Computed values

crystal & space group & system & method & remark & density of states within about 0.2 eV of the Fermi energy [states/eV per atom] \\
\hline
Pt$_{3}$TeSe$_{5}$ & No. 156 & +2.4% equibiaxial strain in (0001) & r2SCAN+D3(BJ) & doubtful & 0.324 \\